Calculated properties

formula  system  functional  remark  thermochemical threshold at 0 K [eV]
dissociative electron attachment to gas-phase AlClBr yielding AlCl⁻ + Br  -  CCSD(T)//ωB97X-D3(BJ)  not checked against measurements  2.13
gas-phase dissociative ionization e⁻ + TiCl2(NEtMe) → TiCl(NEtMe)⁺ + Cl + 2 e⁻  -  r2SCAN-D4//ωB97X-D3(BJ)  not checked against measurements  11.20
gas-phase dissociative ionization e⁻ + InH2(OMe) → InH(OMe)⁺ + H + 2 e⁻  -  r2SCAN-D4//ωB97X-D3(BJ)  not checked against measurements  9.89
gas-phase dissociative ionization e⁻ + styrene → C8H7 (SMILES [CH]=Cc1ccccc1) + H⁺ + 2 e⁻  -  ωB97M-V//ωB97X-D3(BJ)  -  18.18
ion-pair production in the gas phase (e + BFBr<sub>2</sub> → BFBr⁺ + Br⁻ + e)  -  r2SCAN-D4//ωB97X-D3(BJ)  not checked against measurements  8.75
gas-phase dissociative ionization e⁻ + GeMe(NMe2) → GeMe⁺ + NMe2 + 2 e⁻  -  r2SCAN-D4//ωB97X-D3(BJ)  not checked against measurements  10.25
gas-phase reaction e + V(CF<sub>3</sub>)Cl<sub>3</sub> → CF<sub>3</sub>⁺ + VCl<sub>3</sub> + 2e  -  B2GP-PLYP-D3(BJ)//ωB97X-D3(BJ)  not checked against measurements  10.82
reaction CF<sub>2</sub>Cl(g) + e⁻ → CFCl⁺(g) + F(g) + 2e⁻  -  CCSD(T)//ωB97X-D3(BJ)  not checked against measurements  14.05
dissociative ionization of gaseous NbCl<sub>3</sub> into NbCl<sub>2</sub> + Cl⁺ + 2 e⁻ by electron impact  -  B2GP-PLYP-D3(BJ)//ωB97X-D3(BJ)  not checked against measurements  17.20
gas-phase ion-pair formation e⁻ + PdMe → Pd⁺ + CH3⁻ + e⁻  -  B2GP-PLYP-D3(BJ)//ωB97X-D3(BJ)  not checked against measurements  10.15
electron-impact fragmentation of AsH<sub>2</sub>(CF<sub>3</sub>) gas into the positive ion AsH<sub>2</sub>⁺ and the negative ion CF<sub>3</sub>⁻  -  r2SCAN-D4//ωB97X-D3(BJ)  not checked against measurements  10.69
the gas-phase dissociative ionization e⁻ + Ru(O2CH)3 → Ru(O2CH)2 + O2CH⁺ (rearranged) + 2 e⁻  -  B2GP-PLYP-D3(BJ)//ωB97X-D3(BJ)  not checked against measurements  10.75
gas-phase ion-pair formation e⁻ + SiMe3(NEtMe) → SiMe3⁻ + NEtMe⁺ (rearranged) + e⁻  -  B2GP-PLYP-D3(BJ)//ωB97X-D3(BJ)  not checked against measurements  8.41
gas-phase dissociative electron attachment e⁻ + tBuCOOH → tBu + HOCO⁻  parent molecule: pivalic acid  ωB97M-V//ωB97X-D3(BJ)  not checked against measurements  2.34
gas-phase ion-pair formation e⁻ + BH2Et → BHEt⁺ + H⁻ + e⁻  -  r2SCAN-D4//ωB97X-D3(BJ)  not checked against measurements  10.53
reaction SnCl<sub>3</sub>(OH)(g) + e⁻ → SnCl<sub>3</sub>(g) + OH⁻(g)  -  ωB97M-V//ωB97X-D3(BJ)  not checked against measurements  1.89
ion-pair production in the gas phase (e + AsO<sub>2</sub>H → AsO<sub>2</sub>⁺ + H⁻ + e)  -  B2GP-PLYP-D3(BJ)//ωB97X-D3(BJ)  not checked against measurements  12.62
dissociative electron attachment to gas-phase TaO producing Ta⁻ and O  -  CCSD(T)//ωB97X-D3(BJ)  not checked against measurements; some of this molecule's thresholds have a large triples correction; includes a large, rough spin-orbit shift; an atom's spin-orbit lowering may be too small  8.01
gas-phase dissociative ionization e⁻ + GaMe3(OH2) → GaMe2(OH2)⁺ + CH3 + 2 e⁻  -  r2SCAN-D4//ωB97X-D3(BJ)  not checked against measurements  8.20
dissociative electron capture by BiF to give Bi + F⁻ in the gas phase  -  r2SCAN-D4//ωB97X-D3(BJ)  not checked against measurements  0.69
gas-phase ion-pair formation e⁻ + YH(OEt)2 → Y(OEt)2⁺ + H⁻ + e⁻  -  PBE0-D3(BJ)//ωB97X-D3(BJ)  not checked against measurements  7.55
the gas-phase dissociative electron attachment e⁻ + HNEtMe → NEtMe + H⁻  parent molecule: ethylmethylamine  B2GP-PLYP-D3(BJ)//ωB97X-D3(BJ)  not checked against measurements  3.34
electron-impact ion-pair formation from gas-phase Te(NH<sub>2</sub>) giving Te⁺ + NH<sub>2</sub>⁻  -  ωB97M-V//ωB97X-D3(BJ)  not checked against measurements  10.56
dissociative electron attachment to gas-phase CFCl yielding CF⁻ + Cl  -  B2GP-PLYP-D3(BJ)//ωB97X-D3(BJ)  not checked against measurements  2.83
the gas-phase ion-pair formation e⁻ + TiF(OH) → Ti(OH)⁺ + F⁻ + e⁻  -  r2SCAN-D4//ωB97X-D3(BJ)  not checked against measurements; an electronic state is unsure  9.74
gas-phase DEA reaction SiH<sub>2</sub>(C<sub>2</sub>H<sub>4</sub>) + e⁻ → SiH(C<sub>2</sub>H<sub>4</sub>) + H⁻  -  CCSD(T)//ωB97X-D3(BJ)  not checked against measurements  3.18
the gas-phase dissociative ionization e⁻ + Sb(CF3)Cl2 → SbCl2⁺ + CF3 + 2 e⁻  -  CCSD(T)//ωB97X-D3(BJ)  not checked against measurements  10.57
gas-phase dissociative ionization e⁻ + SiMe2(SMe) → SiMe2 + SMe⁺ + 2 e⁻  -  B2GP-PLYP-D3(BJ)//ωB97X-D3(BJ)  not checked against measurements  11.87
dissociative electron attachment to gas-phase CClBr<sub>3</sub> yielding CBr<sub>3</sub>⁻ + Cl  -  r2SCAN-D4//ωB97X-D3(BJ)  not checked against measurements  0.46
electron-impact production of S⁺ from gaseous VS with neutral V and 2 free electrons in the final state  -  B2GP-PLYP-D3(BJ)//ωB97X-D3(BJ)  not checked against measurements; a ground state's spin is unsure  14.39
the gas-phase dissociative ionization e⁻ + SiEtCl → SiCl⁺ + C2H5 + 2 e⁻  -  B2GP-PLYP-D3(BJ)//ωB97X-D3(BJ)  not checked against measurements  10.16
the gas-phase ion-pair formation e⁻ + RuH2F2 → RuH2F⁺ (rearranged) + F⁻ + e⁻  -  r2SCAN-D4//ωB97X-D3(BJ)  not checked against measurements  10.27